Computed values

rutile RuO2, +3.6% shear strain between [110] and [001] by PBEsol => unscreened plasma energy averaged over polarisation directions 3.626 eV, orientationally averaged ρλ figure of merit 11.83 10⁻¹⁶ Ω m², E_strained − E_unstrained 4.786 meV atom⁻¹, shear component of the stress tensor 4.156 GPa [expt.: unstrained RuO2 (P42/mnm): plasma energy 5.22 eV (Drude term of Drude-Lorentz fit, bulk)]
AgLaY [Cmcm], on the lattice of MgLaY by r2SCAN (remark: doubtful) => unscreened plasma energy averaged over polarisation directions 2.864 eV, orientationally averaged ρλ figure of merit 17.84 10⁻¹⁶ Ω m²
ZrCuAl [P-6m2] by r2SCAN (remark: doubtful: two programs disagree under PBEsol) => unscreened plasma energy averaged over polarisation directions 2.533 eV, intraband plasma energy for polarisation parallel to the basal plane 2.847 eV, c-axis Drude plasma frequency 1.746 eV, orientationally averaged ρλ figure of merit 29.16 10⁻¹⁶ Ω m², product of resistivity and electron mean free path along the c direction 50.15 10⁻¹⁶ Ω m²
ZrPdSn [P63mc] by r2SCAN (remark: doubtful) => unscreened plasma energy averaged over polarisation directions 1.706 eV, c-axis Drude plasma frequency 1.245 eV, product of resistivity and electron mean free path along the c direction 72.06 10⁻¹⁶ Ω m²
MgBa3N [Pm-3m] by PBEsol => unscreened plasma energy averaged over polarisation directions 3.164 eV, orientationally averaged ρλ figure of merit 19.34 10⁻¹⁶ Ω m², ν_VRH 0.256, longitudinal sound velocity vl (polycrystalline) 3.421 km/s, vt (polycrystal) 1.959 km/s, elastic-constant Debye temperature TD 198.8 K
Al4NbHf [F-43m] by PBEsol => unscreened plasma energy averaged over polarisation directions 3.963 eV, orientationally averaged ρλ figure of merit 17.09 10⁻¹⁶ Ω m², ν_VRH 0.211, longitudinal sound velocity vl (polycrystalline) 6.399 km/s, vt (polycrystal) 3.872 km/s, elastic-constant Debye temperature TD 503.1 K
Ir4YCa [F-43m] by PBEsol => unscreened plasma energy averaged over polarisation directions 3.409 eV, orientationally averaged ρλ figure of merit 12.90 10⁻¹⁶ Ω m², ν_VRH 0.323, longitudinal sound velocity vl (polycrystalline) 4.676 km/s, vt (polycrystal) 2.389 km/s, elastic-constant Debye temperature TD 307.0 K
Zn3Zr2Hf [P4/mmm] by PBEsol (remark: doubtful) => unscreened plasma energy averaged over polarisation directions 1.806 eV, intraband plasma energy for polarisation parallel to the basal plane 1.875 eV
Al2CuPtAg2 [C2] by r2SCAN (remark: doubtful: the cells may differ in a second way, such as a distortion that only some of them made, so their differences needn't come from the stated change) => unscreened plasma energy averaged over polarisation directions 5.459 eV, orientationally averaged ρλ figure of merit 13.14 10⁻¹⁶ Ω m²
La3AuGa2 [P4/mmm] by r2SCAN => unscreened plasma energy averaged over polarisation directions 3.657 eV, intraband plasma energy for polarisation parallel to the basal plane 3.690 eV, c-axis Drude plasma frequency 3.591 eV, orientationally averaged ρλ figure of merit 17.19 10⁻¹⁶ Ω m², product of resistivity and electron mean free path in the ab plane 18.12 10⁻¹⁶ Ω m², product of resistivity and electron mean free path along the c direction 15.59 10⁻¹⁶ Ω m²
GaIn2NSb2 [P3m1], +3% biaxial strain in the (11-20) plane, other dimensions held by r2SCAN => unscreened plasma energy averaged over polarisation directions 1.897 eV, orientationally averaged ρλ figure of merit 74.60 10⁻¹⁶ Ω m², E_strained − E_unstrained 17.77 meV atom⁻¹, average in-plane stress (tensile positive) 3.323 GPa
Ir3Mg2Sb [P-3m1] by r2SCAN => unscreened plasma energy averaged over polarisation directions 3.438 eV, intraband plasma energy for polarisation parallel to the basal plane 3.345 eV, c-axis Drude plasma frequency 3.618 eV, orientationally averaged ρλ figure of merit 26.86 10⁻¹⁶ Ω m², product of resistivity and electron mean free path in the ab plane 26.86 10⁻¹⁶ Ω m², product of resistivity and electron mean free path along the c direction 26.84 10⁻¹⁶ Ω m²
TaNbV4 [F-43m] by r2SCAN => unscreened plasma energy averaged over polarisation directions 3.131 eV, orientationally averaged ρλ figure of merit 8.585 10⁻¹⁶ Ω m²
TaNi4Ga [F-43m] by PBEsol => unscreened plasma energy averaged over polarisation directions 2.471 eV, orientationally averaged ρλ figure of merit 14.26 10⁻¹⁶ Ω m², ν_VRH 0.325, longitudinal sound velocity vl (polycrystalline) 5.537 km/s, vt (polycrystal) 2.817 km/s, elastic-constant Debye temperature TD 410.3 K
AlAg3 [Pmm2] by PBEsol => unscreened plasma energy averaged over polarisation directions 7.551 eV, orientationally averaged ρλ figure of merit 9.503 10⁻¹⁶ Ω m²
PdTiTe4 [P-3m1] by r2SCAN (remark: doubtful) => unscreened plasma energy averaged over polarisation directions 2.251 eV, intraband plasma energy for polarisation parallel to the basal plane 2.343 eV, c-axis Drude plasma frequency 2.053 eV
GaIn2Te2Se [P-3m1] by PBEsol => unscreened plasma energy averaged over polarisation directions 6.410 eV, intraband plasma energy for polarisation parallel to the basal plane 6.590 eV, c-axis Drude plasma frequency 6.033 eV, orientationally averaged ρλ figure of merit 12.06 10⁻¹⁶ Ω m², product of resistivity and electron mean free path in the ab plane 11.48 10⁻¹⁶ Ω m², product of resistivity and electron mean free path along the c direction 13.40 10⁻¹⁶ Ω m²
TiPtGe [P63mc] by PBEsol (remark: doubtful) => unscreened plasma energy averaged over polarisation directions 2.187 eV, c-axis Drude plasma frequency 1.774 eV
SnLaZn [I4/mmm], on the lattice of MgLaSn by PBEsol => unscreened plasma energy averaged over polarisation directions 2.755 eV, intraband plasma energy for polarisation parallel to the basal plane 2.997 eV, c-axis Drude plasma frequency 2.189 eV, orientationally averaged ρλ figure of merit 27.21 10⁻¹⁶ Ω m², product of resistivity and electron mean free path in the ab plane 25.06 10⁻¹⁶ Ω m², product of resistivity and electron mean free path along the c direction 32.86 10⁻¹⁶ Ω m²
Si2CGe [P3m1], +1.6% biaxial strain in the (0001) plane by r2SCAN (remark: doubtful) => unscreened plasma energy averaged over polarisation directions 2.200 eV, intraband plasma energy for polarisation parallel to the basal plane 2.454 eV
BaSrZn2SiAl [P3m1] by PBEsol (remark: doubtful) => unscreened plasma energy averaged over polarisation directions 3.620 eV, intraband plasma energy for polarisation parallel to the basal plane 4.388 eV, c-axis Drude plasma frequency 0.893 eV, product of resistivity and electron mean free path along the c direction 102.6 10⁻¹⁶ Ω m²
SnMgCa2N [P4/mmm] by r2SCAN => unscreened plasma energy averaged over polarisation directions 3.389 eV, intraband plasma energy for polarisation parallel to the basal plane 2.178 eV, c-axis Drude plasma frequency 4.997 eV, orientationally averaged ρλ figure of merit 26.06 10⁻¹⁶ Ω m², product of resistivity and electron mean free path in the ab plane 47.34 10⁻¹⁶ Ω m², product of resistivity and electron mean free path along the c direction 13.72 10⁻¹⁶ Ω m²
GaGe [P4/nmm], on the lattice of SnGe by PBEsol => unscreened plasma energy averaged over polarisation directions 8.514 eV, intraband plasma energy for polarisation parallel to the basal plane 8.835 eV, c-axis Drude plasma frequency 7.831 eV, orientationally averaged ρλ figure of merit 8.600 10⁻¹⁶ Ω m², product of resistivity and electron mean free path in the ab plane 7.798 10⁻¹⁶ Ω m², product of resistivity and electron mean free path along the c direction 10.83 10⁻¹⁶ Ω m²
CuSr2 [I4/mmm], on the lattice of Sr2Au by PBEsol => unscreened plasma energy averaged over polarisation directions 4.001 eV, intraband plasma energy for polarisation parallel to the basal plane 3.884 eV, c-axis Drude plasma frequency 4.225 eV, orientationally averaged ρλ figure of merit 15.52 10⁻¹⁶ Ω m², product of resistivity and electron mean free path in the ab plane 15.39 10⁻¹⁶ Ω m², product of resistivity and electron mean free path along the c direction 15.77 10⁻¹⁶ Ω m²